We ran rev-vdW-DF2 on the cyclo-C(CHCH)CHCHCHCH adsorption structure on Rh(100) and found that its shortest bond from adsorbate C to surface Rh is 2.01 Å and its longest C-C bond length within the adsorbate is 1.48 Å.